DFT results

A freestanding sheet of Bi$_{2}$Sb$_{2}$S$_{3}$Se$_{3}$ (Pmc2$_{1}$) (1-layer) was studied in rVV10, where its calculated band gap equals 0.93 eV.

A (001) thin film of Au$_{5}$Zn$_{2}$Ga$_{2}$ (~10 Å thick, indexed on the ordered crystal's axes, outermost Au replaced by Ag) was studied in BEEF-vdW, where its density of states within about 0.2 eV of the Fermi level equals 0.262 states/eV per atom.

Within r²SCAN, the (11-20) surface of Ag6Cu (R-3) (11.2 Å film) is found to have a mean distance to the nearest neighbour of 2.756 Å, a distance between the film's outermost nuclei of 10.47 Å and a shortest distance between two atoms of 2.724 Å.

Within HSE06, a neutral Au-on-Al antisite defect (Au$_\text{Al}$) in MnAu$_{2}$Al (P6$_{3}$/mmc) (32 atoms per supercell, pure elements as reference) (remark: doubtful: it includes the strain energy of another functional's geometry) is found to have a defect formation energy of 1.25 eV.

A Sr-on-Ca substitution (Sr$_\text{Ca}$) in Ca$_{2}$NI (P6$_{3}$/mmc) (1/16 substitution) was studied in HSE06, where its calculated widest gap near the Fermi level equals 3.380 eV and its calculated gap between filled and empty levels equals 3.380 eV.

the (11$\bar{2}$0) CsO$_{3}$Br surface (R3m) (film thickness 9.7 Å) was studied in PBEsol+D3, where its ionization energy equals 6.18 eV.

Within r²SCAN, the (001) Sc$_{2}$RhGeSi surface (C2/m) (film thickness 8.4 Å) is found to have a surface energy of 1.34 J/m2.

A freestanding sheet of alpha-ZrI$_{2}$ (1-layer) was studied in rVV10, where its mean electron mass equals 0.64 m_e.

the (010) La$_{2}$IrPd surface (P2$_{1}$/m) (film thickness 6.5 Å) was studied in PBEsol, where its mean distance to the nearest neighbour equals 2.846 Å, its distance between the film's outermost nuclei equals 4.290 Å and its shortest distance between two atoms equals 2.767 Å.

Within PBEsol, a (110) thin film of CaLa (~10 Å thick ({100} of the parent cubic lattice)) is found to have a density of states within about 0.2 eV of the Fermi level of 1.545 states/eV per atom.

Within HSE12, a Pb-on-Cu substitution (Pb$_\text{Cu}$) in AgCu$_{2}$PS$_{4}$ (Pmn2$_{1}$) (1/8 substitution) is found to have a calculated gap between filled and empty levels of 1.102 eV, a net spin moment of the cell of 1 μB and a largest spin moment on one atom of 0.226 μB.

the (101) CoSn$_{2}$ surface (I4/mcm) (film thickness 10.2 Å) was studied in vdW-DF-C09 (remark: doubtful: it includes the strain energy of another functional's geometry), where its surface energy equals 1.13 J/m2.

The (110) surface of TaNi2Ga (Fm-3m) (6.3 Å film) was studied in r²SCAN, where its surface energy equals 2.12 J/m2.

Within PET-OMat-S (machine-learned potential), a neutral Co-on-B antisite defect (Co$_\text{B}$) in LaFeCoB$_{2}$ (I$\bar{4}$m2) (25 atoms per supercell, pure elements as reference) is found to have a defect formation energy of 2.06 eV.

The (11-20) surface of InBiTe2 (R3m) (6.6 Å film) was studied in HSE06, where its electron affinity equals 3.85 eV.

CsMgI3 (P63/mmc) was studied in TASK, where its calculated smallest direct gap equals 5.514 eV. In experiments on CsMgI3 (P63/mmc), the band gap is 4.8 eV (CsNiCl3 type, approximate value).

Within PBEsol+DMFT, La$_{2}$Ni$_{2}$GeAs (Amm2) is found to have a largest lasting moment of a d shell in the paramagnet of 0.093 μB, a largest instantaneous moment of a d shell of 1.018 μB and a mass enhancement of the quasiparticles of 1.246.

Within LDA, Pt6PdAl (P4/mmm) is found to have a density of states within about 0.4 eV of the Fermi level of 0.945 states/eV per atom.

the (010) BaCo$_{2}$Ga$_{5}$ surface (Immm) (film thickness 6.9 Å) was studied in r²SCAN, where its work function equals 3.93 eV.

A Si-on-As substitution (Si$_\text{As}$) (site 2 of 3) in In$_{4}$Al$_{3}$P$_{4}$As$_{3}$ (Cm) (1/9 substitution) was studied in PBEsol, where its substitution energy equals 1.50 eV.

As$_{2}$Se$_{5}$ (Fdd2) was studied in evGW0@PBEsol, where its calculated widest gap near the Fermi level equals 3.006 eV and its calculated gap between filled and empty levels equals 3.006 eV.

A (001) thin film of LaBiO$_{4}$ (~10 Å thick, indexed on the ordered crystal's axes, outermost O replaced by Se) was studied in vdW-DF-cx, where its ionization energy equals 5.73 eV.

Within PBEsol, a vanadium-on-Nb substitution in LiNbO$_{2}$ (P6$_{3}$/mmc) (1/8 substitution) is found to have a calculated widest gap near the Fermi level of 1.365 eV and a calculated gap between filled and empty levels of 1.365 eV.

Within r²SCAN, Ni3Pb2S2 (R-3m) is found to have a lattice constant a of 5.628 Å and a lattice constant c of 13.59 Å. In experiments on Ni3Pb2S2 (R-3m), a = 5.576, c = 13.658 Å (β, shandite, 298 K, natural specimen, X-ray diffraction).